Calculated properties

LDA predicts that polar orthorhombic (Pca21) HfO2 ((101) film at -2% biaxial strain, lowest unconstrained path found for polarization reversal in 32 formula units) (remark: not checked against measurements; the saddle is unconfirmed; its saddle is one of uniform reversal) has a polarization switching barrier of 52.1 meV per formula unit.
r²SCAN predicts that ZrO2 (Pca2₁) doped with Ge at 6.25% of the cation sublattice (film orientation (111), biaxial strain 0%, one Zr30Ge2O64 SQS, switching path: uniform, via tetragonal) (remark: not checked against measurements) has a polarization switching barrier of 17.6 meV per formula unit, a ΔE(reversed − initial), same dopant site occupancy of 10.0 meV per formula unit and a c-axis spontaneous polarization, half the polarization change on switching of 40.6 μC/cm².
LDA gives Ga/Nb co-substituted Pca2₁ Hf0.5Zr0.5O2 (Ga on 12.5% of cation sites, Nb on 12.5% of cation sites) (zero stress, single Hf12Zr12Ga4Nb4O64 SQS, lowest-energy unconstrained switching path found, 32 f.u. reversed) (remark: not checked against measurements; the saddle is unconfirmed) a polarization switching barrier of 9.5 meV per formula unit.
r²SCAN predicts that polar orthorhombic (Pca21) Hf0.5Zr0.5O2 with Sc on 6.25% of the cation sites and compensating vacancies on 1.56% of the O sites ((111)-oriented film at -2% epitaxial strain, biaxial, one Hf15Zr15Sc2O63 special quasirandom structure, uniform switching through the Pbcm phase, oxygen ions passing through the cation planes) (remark: not checked against measurements) has a polarization switching barrier of 148.8 meV per formula unit, a ΔE(reversed − initial), same dopant site occupancy of 8.8 meV per formula unit and a c-axis spontaneous polarization, half the polarization change on switching of 66.8 μC/cm².
r²SCAN predicts that polar orthorhombic (Pca2_1) HfO2, Si on 3.12% of cation sites, uncompensated O vacancies on 1.56% of O sites (zero external stress, single Hf31SiO63 SQS cell, concerted ferroelectric switching via tetragonal geometry) (remark: not checked against measurements) has a polarization switching barrier of 54.1 meV per formula unit, a ΔE(reversed − initial), same dopant site occupancy of 13.1 meV per formula unit and a c-axis spontaneous polarization, half the polarization change on switching of 48.2 μC/cm².
HSE06 on r2SCAN+rVV10 geometries predicts that ZrO2 (Pca2₁) doped with Ti at 6.25% of the cation sublattice ((111) layer, 0% biaxial strain, one quasi-random Zr30Ti2O64 structure, lowest polarization-inversion path found with no constraint on the path, 32 formula units) (remark: not checked against measurements) has a polarization switching barrier of 25.4 meV per formula unit.
LDA gives oxygen-doped wurtzite AlN (6.25% of the anion sites) with 2.08% compensating cation vacancies (mechanically free, Al47N45O3 cell, homogeneous polarity inversion along the layered hexagonal pathway) (remark: not checked against measurements) a polarization switching barrier of 175.4 meV per formula unit and a ΔE(reversed − initial), same dopant site occupancy of 0.0 meV per formula unit.
r2SCAN+rVV10 predicts that wurtzite Ga0.75Sc0.25N containing 2.08 at.% indium relative to total cations (zero stress, single Ga35Sc12InN48 SQS, lowest-energy unconstrained switching path found, 48 f.u. reversed) (remark: not checked against measurements) has a polarization switching barrier of 94.7 meV per formula unit.
HSE06 on r2SCAN+rVV10 geometries predicts that ZrO2 (Pca2₁) doped with Sn at 25% of the cation sublattice (zero external stress, single Zr24Sn8O64 SQS cell, concerted ferroelectric switching via tetragonal geometry) (remark: not checked against measurements) has a polarization switching barrier of 38.6 meV per formula unit.
r2SCAN+rVV10 gives wurtzite GaN alloyed with Mg and Nb at 16.7% and 8.33% of the cation sites, respectively (zero stress, single Ga36Mg8Nb4N48 SQS, lowest-energy unconstrained switching path found, 48 f.u. reversed) (remark: not checked against measurements) a polarization switching barrier of 100.5 meV per formula unit.
PBEsol predicts that wurtzite AlN containing 4.17 at.% boron relative to total cations (uniform switching path through layered-hexagonal, (0001) film, ε_biax = -1%, one quasirandom Al46B2N48 cell) (remark: not checked against measurements) has a polarization switching barrier of 465.2 meV per formula unit and a ΔE(reversed − initial), same dopant site occupancy of 0.0 meV per formula unit.
r2SCAN+rVV10 gives polar orthorhombic (Pca21) HfO2 with Mg on 3.12% of the cation sites and compensating vacancies on 1.56% of the O sites (film orientation (111), biaxial strain -1%, one Hf31MgO63 SQS, switching path: uniform, via tetragonal) (remark: not checked against measurements) a polarization switching barrier of 69.8 meV per formula unit, a ΔE(reversed − initial), same dopant site occupancy of 11.0 meV per formula unit, a c-axis spontaneous polarization, half the polarization change on switching of 51.9 μC/cm² and an out-of-plane component of the spontaneous polarization (Ps) of 30.6 μC/cm².
r2SCAN+rVV10 predicts that polar orthorhombic (Pca21) ZrO2 with Sc on 6.25% of the cation sites and compensating vacancies on 1.56% of the O sites (biaxially strained (-3%) (001) film, single Zr30Sc2O63 SQS, coherent polarization reversal by exchange of the polar and nonpolar spacer layers) (remark: not checked against measurements) has a polarization switching barrier of 41.9 meV per formula unit, a ΔE(reversed − initial), same dopant site occupancy of 20.0 meV per formula unit and a c-axis spontaneous polarization, half the polarization change on switching of 58.2 μC/cm².
HSE06 on r2SCAN+rVV10 geometries gives Ca/Mo co-substituted Pca2₁ HfO2 (Ca on 6.25% of cation sites, Mo on 6.25% of cation sites) (zero stress, single Hf28Ca2Mo2O64 SQS cell, homogeneous polarization switching with polar and spacer layers interchanged) (remark: not checked against measurements; may be too low, as this method's own top may lie elsewhere; another path to the same state is lower) a polarization switching barrier of 17.9 meV per formula unit.
r2SCAN+rVV10 gives HfO2 (Pca2₁) doped with Zr at 50% of the cation sublattice (zero stress, single Hf16Zr16O64 SQS cell, homogeneous polarization switching with polar and spacer layers interchanged) (remark: not checked against measurements; another path to the same state is lower) a polarization switching barrier of 98.9 meV per formula unit.
PBEsol gives ZrO2 (Pca2₁) doped with C at 3.12% of the cation sublattice (zero stress, single Zr31CO64 SQS cell, homogeneous polarization switching with polar and spacer layers interchanged) (remark: not checked against measurements) a polarization switching barrier of 69.3 meV per formula unit, a ΔE(reversed − initial), same dopant site occupancy of 56.0 meV per formula unit and a c-axis spontaneous polarization, half the polarization change on switching of 47.4 μC/cm².
HSE06 on r2SCAN+rVV10 geometries gives Pca2₁ HfO2 with 12.5% Sc on cation sites and 6.25% F on anion sites (zero external stress, single Hf28Sc4O60F4 SQS cell, concerted ferroelectric switching via tetragonal geometry) (remark: not checked against measurements; the tetragonal structure is distorted) a polarization switching barrier of 80.6 meV per formula unit.
r²SCAN gives Ca-doped, O-deficient Pca2_1 ZrO2 with Ca on 3.12% of cation sites and O vacancies on 1.56% (charge-compensating) plus 1.56% (uncompensated) of the O sites (zero stress, single Zr31CaO62 SQS cell, homogeneous polarization switching with polar and spacer layers interchanged) (remark: not checked against measurements) a polarization switching barrier of 37.2 meV per formula unit, a ΔE(reversed − initial), same dopant site occupancy of 18.1 meV per formula unit and a c-axis spontaneous polarization, half the polarization change on switching of 50.8 μC/cm².
LDA gives wurtzite Al0.67Sc0.33N with Ga on 16.7% of the cation sites ((0001) film at 0% biaxial strain, one quasi-random Al24Sc16Ga8N48 cell, lowest unconstrained path found for polarization reversal in 48 formula units) (remark: not checked against measurements) a polarization switching barrier of 70.7 meV per formula unit.
PBEsol gives wurtzite AlN with 16.7% B on the cation sublattice, the B atoms occupying only every other basal plane (free of stress, Al40B8N48 per cell, easiest unconstrained route found for 180° polarization switching in 48 formula units) (remark: not checked against measurements) a polarization switching barrier of 82.9 meV per formula unit.
HSE06 on r2SCAN+rVV10 geometries gives Sc/Ta co-substituted Pca2₁ HfO2 (Sc on 12.5% of cation sites, Ta on 12.5% of cation sites) (0 GPa, one Hf24Sc4Ta4O64 quasirandom supercell, spatially uniform +P to −P switching, cross-plane oxygen motion through Pbcm) (remark: not checked against measurements) a polarization switching barrier of 183.7 meV per formula unit.
r2SCAN+rVV10 gives HfO2 (Pca2₁) doped with Te at 3.12% of the cation sublattice (0 GPa, one Hf31TeO64 quasirandom supercell, spatially uniform +P to −P switching, cross-plane oxygen motion through Pbcm) (remark: not checked against measurements) a polarization switching barrier of 172.8 meV per formula unit, a ΔE(reversed − initial), same dopant site occupancy of 0.0 meV per formula unit and a c-axis spontaneous polarization, half the polarization change on switching of 69.8 μC/cm².
HSE06 on r2SCAN+rVV10 geometries predicts that polar orthorhombic (Pca21) Hf0.5Zr0.5O2 with La on 12.5% of the cation sites and F on 6.25% of the anion sites (stress-free, one quasi-random Hf14Zr14La4O60F4 cell, uniform polarization reversal with oxygen crossing the cation planes, through Pbcm) (remark: not checked against measurements) has a polarization switching barrier of 175.3 meV per formula unit.
PBEsol gives polar orthorhombic (Pca21) ZrO2 with Ce on 6.25% of the cation sites ((001) film at +1% biaxial strain, one quasi-random Zr30Ce2O64 cell, uniform polarization reversal with oxygen crossing the cation planes, through Pbcm) (remark: not checked against measurements) a polarization switching barrier of 138.9 meV per formula unit, a ΔE(reversed − initial), same dopant site occupancy of -0.1 meV per formula unit and a c-axis spontaneous polarization, half the polarization change on switching of 69.4 μC/cm².
LDA predicts that wurtzite AlN containing 16.7 at.% lutetium relative to total cations (uniform switching path through layered-hexagonal, (0001) film, ε_biax = 0%, one quasirandom Al40Lu8N48 cell) (remark: not checked against measurements) has a polarization switching barrier of 345.8 meV per formula unit, a ΔE(reversed − initial), same dopant site occupancy of 2.6 meV per formula unit and a c-axis spontaneous polarization, half the polarization change on switching of 122.7 μC/cm².
PBEsol predicts that polar orthorhombic (Pca21) ZrO2 with Sr on 3.12% of the cation sites and compensating vacancies on 1.56% of the O sites ((001)-oriented film at -2% epitaxial strain, biaxial, one Zr31SrO63 special quasirandom structure, uniform switching through the Pbcm phase, oxygen ions passing through the cation planes) (remark: not checked against measurements) has a polarization switching barrier of 116.4 meV per formula unit, a ΔE(reversed − initial), same dopant site occupancy of -0.1 meV per formula unit and a c-axis spontaneous polarization, half the polarization change on switching of 63.1 μC/cm².
HSE06 on r2SCAN+rVV10 geometries gives Hf0.5Zr0.5O2 (Pca2₁) doped with Ge at 6.25% of the cation sublattice (zero stress, single Hf15Zr15Ge2O64 SQS cell, homogeneous polarization switching with polar and spacer layers interchanged) (remark: not checked against measurements; may be too low, as this method's own top may lie elsewhere; another path to the same state is lower) a polarization switching barrier of 10.5 meV per formula unit.
r2SCAN+rVV10 predicts that polar orthorhombic (Pca21) HfO2 with Gd on 3.12% of the cation sites and F on 1.56% of the anion sites (stress-free, one quasi-random Hf31GdO63F cell, uniform polarization reversal through the tetragonal structure) (remark: not checked against measurements) has a polarization switching barrier of 82.2 meV per formula unit, a ΔE(reversed − initial), same dopant site occupancy of 2.7 meV per formula unit and a c-axis spontaneous polarization, half the polarization change on switching of 52.2 μC/cm².
HSE06 on r2SCAN+rVV10 geometries gives polar orthorhombic (Pca21) HfO2 with Ca on 3.12% of the cation sites and compensating vacancies on 1.56% of the O sites (biaxially strained (-1%) (111) film, single Hf31CaO63 SQS, coherent polarization reversal by exchange of the polar and nonpolar spacer layers) (remark: not checked against measurements; the band's highest image may be no saddle) a polarization switching barrier of 65.2 meV per formula unit.
LDA predicts that polar orthorhombic (Pca21) HfO2 with Y on 6.25% of the cation sites and F on 3.12% of the anion sites (stress-free, one quasi-random Hf30Y2O62F2 cell, lowest unconstrained path found for polarization reversal in 32 formula units) (remark: not checked against measurements) has a polarization switching barrier of 48.4 meV per formula unit.
r2SCAN+rVV10 predicts that polar orthorhombic (Pca21) Hf0.5Zr0.5O2 with Al on 6.25% of the cation sites and Ta on 6.25% of the cation sites (stress-free, one quasi-random Hf14Zr14Al2Ta2O64 cell, uniform polarization reversal through the tetragonal structure) (remark: not checked against measurements; the tetragonal structure is distorted) has a polarization switching barrier of 42.2 meV per formula unit, a ΔE(reversed − initial), same dopant site occupancy of 3.8 meV per formula unit and a c-axis spontaneous polarization, half the polarization change on switching of 48.6 μC/cm².
HSE06 on r2SCAN+rVV10 geometries predicts that polar orthorhombic (Pca21) ZrO2 with La on 3.12% of the cation sites and Nb on 3.12% of the cation sites (stress-free, one quasi-random Zr30LaNbO64 cell, lowest unconstrained path found for polarization reversal in 32 formula units) (remark: not checked against measurements) has a polarization switching barrier of 29.3 meV per formula unit.